r²SCAN+rVV10 gives hexagonal MgPt2Ge [P6_3/mmc, no. 194] a net moment of 0.0 μB/atom.

r²SCAN predicts that CaAl12O19 [P63/mmc] has a net moment of 0.0 μB/atom.

r²SCAN predicts that orthorhombic Mn5Co6Al [Cmmm, no. 65] has a volume of 11 Å³/atom.

r²SCAN gives V6CoNi [Pm-3] an energy of formation of -0.2 eV/atom.

r²SCAN predicts that a (310) slab of monoclinic Sb2(SeO3)2(SeO4) [C2/c, no. 15] has a surface energy of 0.2 J/m2.

r²SCAN predicts that the (111) surface of Cu2TeS [P-4m2] has a work function of 5.3 eV.

rev-vdW-DF2 predicts that monoclinic Sc5SbTe5 [C2/m, no. 12] has a density of 5.54 g/cm³, an energy above competing phases of 24 meV/atom and a states at Fermi level of 0.43 per eV per atom.

r²SCAN+U predicts that orthorhombic LiV4O10 [Pmn2_1, no. 31] has a largest atomic moment of 0.64 μB, a magnetisation of 0.00 T and a lead of parallel spins over the best other order of -9 meV per magnetic atom.

r²SCAN gives tetragonal LaBi2O4Cl [P4/mmm, no. 123] a density of 7.62 g/cm³, an energy above competing phases of -34 meV/atom and a cohesive energy of 4.82 eV/atom.

r²SCAN gives monoclinic LaIn3S6 [P2_1/m, no. 11] an energy of formation of -1.2 eV/atom.

r²SCAN gives a (0001) slab of layered hexagonal MgMoN2 a surface energy of 2.7 J/m2.

r²SCAN predicts that mooihoekite (Cu9Fe9S16) has a shear modulus of 28 GPa and a Young's modulus of 76 GPa.